{"formula": "dicobalt hexacarbonyl tert-butylacetylene adsorbed on hydroxylated monoclinic HfO2(-111), with 2.3 terminal OH, 2.3 bridging OH and 2.3 H2O per nm²", "case": "undissociated, 0.76 molecules/nm²", "xc": "r2SCAN+rVV10", "remark": "not checked against measurements", "adsorption energy (negative if bound) [eV]": -1.02}
{"formula": "adsorbed HCOOH on Mo(110) with preadsorbed N(CH3)2 at 4.5 per nm²", "case": "slab area 1.12 × 10⁻¹⁴ cm² per cell", "xc": "rev-vdW-DF2", "remark": "this method missed its lab check on clean surfaces; the layer rearranges into a higher form than its reference, and a lower one may exist", "adsorption energy (negative if bound) [eV]": -0.96, "change in adsorption energy from the clean surface (positive if weaker) [eV]": 0.73}
{"formula": "SiH4 adsorbed on Si-terminated CoSi2(111) precovered with 2.7 Me-amd per nm²", "case": "1.49 nm² cell, Me-amd: N,N'-dimethylacetamidinate", "xc": "r2SCAN+rVV10//rev-vdW-DF2", "remark": "the same calculation in rev-vdW-DF2 missed its lab check on clean surfaces; the layer rearranges into a lower form than its reference; the layer has a lower arrangement that the search missed", "adsorption energy (negative if bound) [eV]": -0.43}
{"formula": "atomic I adsorbed on Ru(0001) precovered with 1.9 chd per nm²", "case": "1.59 nm² cell, chd: 1,3-cyclohexadiene", "xc": "optB88-vdW//rev-vdW-DF2", "remark": "the same calculation in rev-vdW-DF2 missed its lab check on clean surfaces", "adsorption energy (negative if bound) [eV]": -3.58}
{"formula": "SiH4 on the Si-terminated (111) surface of NiSi2 precovered with 13.0 Ni/nm²", "case": "slab area 1.15 × 10⁻¹⁴ cm² per cell", "xc": "r2SCAN+rVV10//rev-vdW-DF2", "remark": "the same calculation in rev-vdW-DF2 missed its lab check on clean surfaces", "adsorption energy (negative if bound) [eV]": -1.91}
{"formula": "CH3OH adsorbed on the Ir(111) surface precovered with 9.7 × 10^14 O atoms/cm²", "case": "slab area 1.03 × 10⁻¹⁴ cm² per cell", "xc": "r2SCAN+rVV10//rev-vdW-DF2", "remark": "the same calculation in rev-vdW-DF2 missed its lab check on clean surfaces; the layer rearranges into a higher form than its reference, and a lower one may exist; the search may have missed a lower arrangement of the layer", "adsorption energy (negative if bound) [eV]": -0.86, "change in adsorption energy from the clean surface (positive if weaker) [eV]": 0.04}
{"formula": "adsorbed MoCl4 on tetragonal MoSi2(112) (Si termination, 7.3 H/nm² preadsorbed)", "case": "slab area 1.24 × 10⁻¹⁴ cm² per cell", "xc": "RPBE//rev-vdW-DF2", "remark": "the same calculation in rev-vdW-DF2 missed its lab check on clean surfaces", "adsorption energy (negative if bound) [eV]": -0.37}
{"formula": "HN(CH3)2 adsorbed on Al/Cu-terminated θ-CuAl2(101)", "xc": "RPBE//rev-vdW-DF2", "remark": "the same calculation in rev-vdW-DF2 missed its lab check", "adsorption energy (negative if bound) [eV]": -0.45, "formation energy (against CH4(g), NH3(g) and H2(g)) [eV]": 1.74}